Computed values

Compound & Symmetry & Case & Theory & Remark & Result \\
\hline
V$_5$Sn$_6$La$_6$S$_{22}$ & #2 & - & r2SCAN+D4 & - & energy of exfoliation 27.8 meV Å⁻²; exfoliation energy per unit area without the van der Waals term 15.7 meV Å⁻² \\
Al$_3$Ra & #63 & non-spin-polarized & DFT-r2SCAN & - & modulus of rigidity (G) 31 GPa; elastic modulus 75.5 GPa \\
Nb$_8$LiB$_3$O$_8$ & #164 & - & DFT-r2SCAN & - & magnetic moment per atom 0.00 μB per atom \\
Sc$_3$Sb$_2$Se & #71 & - & r2SCAN+rVV10 & 100% if the elements aren't told apart & fractional area of the dominant set of symmetry-equivalent faces on the Wulff polyhedron 67 % \\
LiTiTa3N5 & Cmcm & (510) surface & DFT-r2SCAN & - & γ$_{surf}$ 2.30 J m⁻² \\
cubic Mn$_7$CaO$_{12}$ & - & neutral oxygen vacancy defect & DFT-r2SCAN & - & total magnetic moment difference (cell with one vacancy minus perfect cell) 2 μ_B \\
NiYbGe & #62 & (101)-oriented surface & DFT-r2SCAN & - & r2SCAN molecular adsorption energy of CH$_4$ -0.23 eV \\
Hf$_7$GdO$_{15}$F & #1 & - & DFT-r2SCAN & - & modulus of rigidity (G) 87 GPa; elastic modulus 227 GPa \\
K$_{11}$Pt$_4$H$_4$S$_8$O$_{24}$Br$_2$Cl$_7$ & #1 & - & DFT-r2SCAN & - & theoretical VBM–CBM gap 1.07 eV \\
half-Heusler RuZrTe & - & - & r2SCAN+rVV10 & - & heat of formation -0.83 eV atom⁻¹ \\
MnO(SeO4) & C2/c & - & r2SCAN+U+rVV10 & - & mass density 4.31 g/cm³; E$_{hull}$ (compound itself excluded from the hull) 112 meV per atom \\
AlLaTeO$_6$ & #163 & (10$\bar{1}$1)-oriented surface & DFT-r2SCAN & may be polar & γ$_{surf}$ 1.36 J m⁻² \\